Crystal & Symmetry & Method & Modulus of rigidity [GPa] & Modulus of elasticity [GPa] \\
\hline
triclinic Ti$_{3}$B$_{27}$O$_{9}$N$_{25}$ & P1 & r²SCAN & 77 & 189 \\
hexagonal Nb$_{2}$SiSe$_{2}$ & P6$_{3}$/mmc & r²SCAN & 17 & 46 \\
Hf2WO6F2 & Cmm2 & r²SCAN & 78 & 201 \\
orthorhombic Ni$_{4}$GeAs & Pnma & r²SCAN & 38 & 106 \\
Ga4NbO8 & C2/m & r²SCAN & 74 & 192 \\
tetragonal Rh$_{3}$Ir$_{5}$ intermetallic & P4/mmm & r²SCAN & 209 & 521 \\
rhombohedral FeAsO$_{3}$ & R$\bar{3}$ & r2SCAN+U & 22 & 55 \\
ordered inverse spinel MnMg$_{2}$O$_{4}$ & - & r²SCAN & 80 & 207 \\
Zr2SnO6 & P42/mnm & r²SCAN & 97 & 252 \\
tetragonal Hf$_{2}$Sc$_{20}$Ba$_{4}$Cs$_{2}$Ge$_{6}$N$_{17}$ & I4/mmm & r²SCAN & 42 & 100 \\
orthorhombic lanthanum bismuth nitride (La$_{3}$BiN) & Cmcm & r2SCAN+rVV10 & 27 & 70 \\
monoclinic WSnKCs$_{4}$O$_{3}$F$_{9}$ & Pm & r²SCAN & 13 & 32 \\